DFT results

crystal	system	functional	remark	shortest interfacial Mo-O bond, adsorbate Mo to substrate O [Å]
MoF6 adsorbed on Ir(111), with a quarter layer of O in fcc hollows (2×2)	coverage 0.98 per nm², intact	rev-vdW-DF2	partly dissociated, with a bond stretched by over 18%; a bond of the surface opens	1.78